First-principles data

Crystal & Symmetry & System & Functional & Remark & Result \\
\hline
the reaction SiCl3N(C(CH3)(NCH(CH3)2))(CH(CH3)2)* → SiCl2N(C(CH3)(NCH(CH3)2))(CH(CH3)2)* + Cl* on Co/Si-terminated CoSi(100) & - & - & harmonic transition-state theory on optB88-vdW//rev-vdW-DF2 & the same calculation in rev-vdW-DF2 missed its lab check on barriers; a lower, chelated state may have been missed & log10 of the forward rate coefficient in s⁻¹ at 200 °C 7.3; log10 of the forward rate coefficient in s⁻¹ at 300 °C 8.3; log10 of the forward rate coefficient in s⁻¹ at 400 °C 9.0 \\
Ga-doped m-Hf0.5Zr0.5O2 (P21/c), 6.25 cat% Ga, with 1.56% compensating O vacancies & - & epitaxially strained to the (001) plane of the polar phase at +2% biaxial strain, in its own lowest-energy orientation, single Hf15Zr15Ga2O63 SQS & r2SCAN+rVV10 & - & mean Born dynamical charge of Ga 3.48 e; mean Born dynamical charge of Hf 5.13 e; mean Born dynamical charge of Zr 5.22 e; mean Born dynamical charge of O -2.58 e \\
gaseous MoMe6 & - & name: hexamethylmolybdenum & ωB97X-D3(BJ) & - & charge on the Mo atom from Hirshfeld population analysis (HPA) 0.73 e; sum of Hirshfeld atomic charges within each CH3 ligand -0.12 e \\
SiOCH, modeled as methylated amorphous SiO2 with 2.8 Si-CH3 and 1.4 OH per nm² & - & reaction O-H* + PH3 → O-PH2* + H2, cell footprint 1.45 nm² & optB88-vdW//r2SCAN+rVV10 & r2SCAN+rVV10 missed its lab check on barriers; one patch of a glass that a learned potential made; the slab may have a lower form & activation barrier from the adsorbed state 2.97 eV; E_TS relative to the separated reactants 2.46 eV \\
bare Ru(0001) slab & - & C atom (in C9H15Pt; bonded to H, 2 C and Pt, and to Ru of the surface; C-C 1.46 to 1.48 Å, C-Pt 2.42 Å, C-surface Ru 2.24 Å; one of 2 alike) of the adsorbed product of the step Pt(MeCp)Me3 → C9H15Pt* + H* (Pt(MeCp)Me3 dissociates at a C-H bond of the ring's methyl), 0.99 nm⁻² coverage & RPBE ΔSCF on r2SCAN+rVV10 geometries & not checked against measurements; the product may have lower forms & core-level C 1s binding-energy shift (relative to C bonded to H, 2 C and Pt in gaseous Pt(MeCp)Me3, 1.43, 1.43 and 2.33 Å from its heavy neighbours, after adding the adsorbate-free surface's work function) -0.37 eV \\
Al/Co-terminated CoAl(110) surface with adsorbed Co(CH3NC(CH3)NCH2) & - & - & optB88-vdW//rev-vdW-DF2 & the same calculation in rev-vdW-DF2 missed its lab check; the program warned about an electronic state & ΔE_form (ref. Co(s), CH4(g), NH3(g), H2(g)) 3.99 eV \\
Mo(111) with adsorbed BF & - & - & r2SCAN+rVV10//rev-vdW-DF2 & the same calculation in rev-vdW-DF2 missed its lab check & formation energy (gas-phase references: BH3, HF, H2) -2.70 eV \\
the gas-phase dissociative ionization e⁻ + RhH2Cl → RhH2 + Cl⁺ + 2 e⁻ & - & - & ωB97M-V//ωB97X-D3(BJ) & not checked against measurements; a species has a lower, rearranged form & thermodynamic energy threshold E_thr at 0 K 16.07 eV \\
RhCl(CO) + SiH2Cl2 → Rh(SiH2Cl)Cl2(CO) (gas phase, oxidative addition) & - & - & ωB97M-V//ωB97X-D3(BJ) & this method missed its lab check on activation energies; a lower saddle may exist & enthalpy of the singlet transition state for step 1 of 2 relative to the separated reactants at 298 K -25.7 kJ/mol \\
CsCl-type LaIn & Pm-3m & r2SCAN structure & DFT-HSE06 & the lattice has imaginary phonons at 295 K in one or more functionals & average carrier speed at the Fermi level 7.89 ×10⁵ m/s \\
an N vacancy with added 2 F near the interface of Si3N4 on Si(001) & - & 0.1 Å into the Si from interface 1 & HISS & one site in one model; shallow levels aren't counted & energetically favored charge state with E_F at the VBM of silicon 1 e; defect charge state with the Fermi level at the Si conduction band edge 0.00 e \\
B substituting for Si at the Σ3 (112)[1-10] symmetric tilt grain boundary in fluorite CoSi2 & - & areal solute density 0.96 atoms/nm² & PBEsol + Landauer transport & the same calculation in r2SCAN missed its lab check on pure metals' clean boundaries; may not be converged & Δγ_GB (specific resistance change from the clean GB) 0.1 fΩ m²; area-specific resistance 1.70 fΩ m²; ⟨R⟩, average electron reflection probability 58.1 %; G/A (Landauer) 0.3421 ×10¹⁵ S/m² \\
gaseous SiCl(OH)2 & - & name: chlorodihydroxosilicon & ωB97M-V//ωB97X-D3(BJ) & - & energy change of the cation on relaxation from the neutral geometry -1.49 eV; E(anion, optimized) − E(anion, neutral geometry) -0.99 eV \\
the gas-phase reaction [Ga(vinyl)Cl2]2 → 2 Ga(vinyl)Cl2 & - & - & a collision-limit estimate on r2SCAN-D4//PBE0-D3(BJ) & not checked against measurements & upper-limit estimate of log10(k_∞ / s⁻¹) at T = 200 °C 8.9; upper-limit estimate of log10(k_∞ / s⁻¹) at T = 300 °C 10.7; upper-limit estimate of log10(k_∞ / s⁻¹) at T = 400 °C 12.0 \\
amorphous indium gallium zinc oxide with an atomic ratio of In:Ga:Zn = 1:3:2 & - & Ga atom (neighbours O at 1.83, 1.85, 1.85 and 1.88 Å; nearest metal Ga at 2.81 Å; 2.61 Å from the defect) at interstitial H (charge 0; as H on metal; nearest metals Zn at 1.8 Å, Ga at 2.4 Å, Ga at 2.6 Å, Ga at 3.1 Å and Ga at 3.3 Å) & LAK on r2SCAN geometries & a learned potential made the glass; this form is never the stable one in HSE06 & l = 0 component of the spin population in the atom's PAW augmentation sphere -0.001 electrons; p-orbital spin population in the atom's PAW sphere -0.002 electrons; d spin density integrated over the atom's PAW sphere 0.000 electrons \\
decomposition of chemisorbed or physisorbed BBB to surface-bound B2 and B on Ni/Si-terminated NiSi(111) & - & - & RPBE//rev-vdW-DF2 & not checked against measurements; the surface itself rearranges & ΔE_r (each adsorbed species calculated separately) -0.36 eV \\
dissociation of adsorbed CH3NC to adsorbed CH2NC and H on Sc/Si-terminated ScSi(010) (unit cell with c < a < b) & - & - & harmonic transition-state theory on optB88-vdW//rev-vdW-DF2 & the same calculation in rev-vdW-DF2 missed its lab check on barriers & log10 of the forward rate coefficient in s⁻¹ at 200 °C 3.6; log10 of the forward rate coefficient in s⁻¹ at 300 °C 5.2; log10 of the forward rate coefficient in s⁻¹ at 400 °C 6.3; log10 of the reverse rate constant in s⁻¹ at 300 °C, per site at unit coverages 7.0 \\
(100) crystal plane of beta-phase ZrF4, as a surface & - & reaction Zr* + 4 F* + 3 HCOOH(g) → Zr vacancy + ZrF(HCOO)3(g) + 3 HF(g) at a top Zr atom (originally bonded to 6 F), simulation cell with a 1.54 nm² cross-section parallel to the surface & ωB97M-V//r2SCAN+rVV10 & r2SCAN+rVV10 missed its lab check on which materials etch & total reaction energy per atom removed 3.95 eV \\
Cu(100) (clean surface) & - & reaction aniline → NHPh* + H* (by N-H scission), cell footprint 1.01 nm² & rev-vdW-DF2//r2SCAN+rVV10 & r2SCAN+rVV10 missed its lab check on barriers & activation barrier from the adsorbed state 1.18 eV; E_TS relative to the separated reactants 0.25 eV \\
gaseous SiFBrI2 & - & name: bromofluorodiiodosilane & binary-encounter-Bethe (BEB) theory on Hartree-Fock orbitals with an ωB97M-V threshold & not checked against measurements & total EI cross section (70 eV) 16.5 Å²; total EI cross section (100 eV) 15.4 Å²; total EI cross section (200 eV) 11.6 Å²; total EI cross section (500 eV) 6.59 Å²; total EI cross section (1000 eV) 3.94 Å² \\
*CH3I → *CH3 + *I on theta-CuAl2(001) (Al-terminated) & - & - & rev-vdW-DF2 & not checked against measurements & ΔE_r (each adsorbed species calculated separately) -1.66 eV \\
bare NiAl (110) substrate & - & Cl atom (bonded to Al and 2 Ni of the surface) of reacted Si2Cl6 (split into Cl5Si2 (on Ni) and Cl (on Al and Ni)), 1.08 nm⁻² coverage & r2SCAN on r2SCAN+rVV10 geometries & other products may be lower & ground-state Bader charge of Cl -0.70 e; Bader atomic charge q(Cl) in the core-hole final state, hole charge counted -0.13 e; gain in QTAIM electron population of the adsorbate due to the core hole (exaggerates the charge transfer) 0.50 \\
amorphous In-Ga-Zn oxide (In:Ga:Zn = 2:3:1) & - & Ga atom (neighbours O at 1.81, 1.86, 1.86 and 1.88 Å; nearest metal In at 3.02 Å; 4.84 Å from the defect) at an O vacancy holding two H (charge +1; as H2; the missing O was bonded to 1 In, 2 Ga and 1 Zn; nearest metals Ga at 2.1 Å, Ga at 2.3 Å, In at 2.4 Å, Zn at 2.8 Å and Ga at 3.4 Å) & HSE06 on r2SCAN geometries & not checked against measurements; a learned potential made the glass; this method's Ga and In couplings were 30 to 70% too small in two measured radicals; the isotropic part lacks core polarization; this form is never the stable one in HSE06 & isotropic hyperfine parameter for ⁶⁹Ga 83.0 MHz; ⁶⁹Ga principal HFCC (smallest in magnitude) 79.0 MHz; principal ⁶⁹Ga HFCC (middle in magnitude) 80.0 MHz; principal ⁶⁹Ga hyperfine coupling constant of largest magnitude 91.0 MHz \\
gas-phase dissociation GaMe2(OSiMe3)⁺ → GaMe(OSiMe3)⁺ + CH3 & - & - & ωB97M-V//ωB97X-D3(BJ) & not checked against measurements & energy change on dissociation at 0 K 0.78 eV \\
diamond (C) & - & B–Be complex (B_{C}–Be_{C}), charge 0, nearly C3v symmetry, atom: the defect's Be, with 3 C and 1 B as neighbours & DFT-r2SCAN & - & highest local vibrational mode (LVM) frequency with only this atom allowed to move 964 cm⁻¹; single-atom vibrational frequency along the axis of intermediate stiffness with all other atoms frozen 815 cm⁻¹; Einstein wavenumber along the softest principal axis (all other atoms fixed) 525 cm⁻¹ \\
amorphous hydrogenated silicon-rich nitride (SiN:H) with 13 atomic percent hydrogen (simulation cell Si52N56H16) & - & reaction Si-H + HF → Si-F + H2 of one molecule with one Si-H bond, at one 1.48 Å bond picked as typical, with the attacked Si bonded to 1 H, 2 N and 1 Si, and the leaving H to 1 Si, with the molecule beside it, before it reacts & r2SCAN+rVV10 & the glass is a bond-switching model & Si–H distance for the scissile bond (attacked to departing atom) 1.48 Å; r(Si_attacked–F_molecule) 3.69 Å; F–H distance (F from the molecule, H the transferred atom) 0.99 Å; interatomic distance from the departing H to the transferring H 2.65 Å \\
dissociative (e,2e) ionization of gas-phase CF3CHO to HCO⁺ and neutral CF3 & - & parent molecule: trifluoroacetaldehyde & r2SCAN-D4//ωB97X-D3(BJ) & - & thermodynamic energy threshold E_thr at 0 K 11.68 eV \\
gas-phase dissociation ZnEt(NHMe) → Zn(NHMe) + C2H5 & - & - & r2SCAN-D4//ωB97X-D3(BJ) & not checked against measurements & bond strength (BDE, 0 K) 2.72 eV \\
amorphous InGaZnO4 with a low mass density of 5.53 g cm⁻³ & - & O atom (bonded to 1 In and 2 Ga; 2.79 Å from the defect) at interstitial H (charge -1; as a hydroxyl; nearest metals Zn at 2.5 Å, Ga at 2.6 Å, In at 2.7 Å, Zn at 2.8 Å and Ga at 3.0 Å) & DFT-r2SCAN & such values missed their lab check; a learned potential made the glass; the structure isn't a minimum in HSE06; metals trap two of the electrons, and in HSE06 such forms are almost never as stable as charge +1; includes a lasting rearrangement of the glass & ¹⁷O C_Q 6.72 MHz; EFG asymmetry parameter η 0.35 \\
TiC(001)/P4mm-KNbO3(001)/TiC(001) capacitor under short-circuit boundary conditions & - & 16 cation planes thick, ending in NbO2 below and KO above, rock-salt TiC strained to fit the film, abrupt single-domain model, polarized away from the top interface & r2SCAN+rVV10 & not checked against measurements; the electrode is strained by up to 8.1% & through-thickness strain in the middle of the film relative to bulk strained to the same in-plane lattice -1.4 % \\
an O vacancy holding one H in amorphous In-Zn oxide (In:Zn = 5:1) & - & charge +1, with H bonded to In at 1.95 Å, In at 1.98 Å, In at 2.18 Å, and 2.74 Å from the nearest O & DFT-r2SCAN & a learned potential made the glass; this method's wavenumbers just missed their lab check & maximum harmonic vibrational wavenumber of H 1342 cm⁻¹; Bader charge on H -0.48 e \\
homogeneous gas reaction in which SiH2Cl2 and SiH3N(CH3)2 swap ligands to yield SiHCl2N(CH3)2 and SiH4 & - & - & PBE0-D3(BJ)//ωB97X-D3(BJ) & not checked against measurements & reaction enthalpy ΔH_r (298 K) -33.3 kJ/mol \\